First-principles data

rVV10 gives NbOIBr (#1) a volume of 25.8 Å³ per atom.